DFT results

When Li<sub>2</sub>VBr<sub>4</sub> (space group Cmmm, no. 65) is calculated with r2SCAN+U shifted to the HSE06 gap, the refractive index n along [100] at λ = 589 nm is 1.86, the refractive index along the b axis at 589 nm is 1.87 and the real part of the refractive index for E ∥ c at 589 nm is 1.89.